First-principles data

GGA-PBEsol gives the (110) ordered Mg0.5Zn0.5Sc surface (space group Fm-3m) (9.7 Å thin film) a D(E) averaged from about 0.2 eV below to about 0.2 eV above E_F of 1.144 states/eV per atom.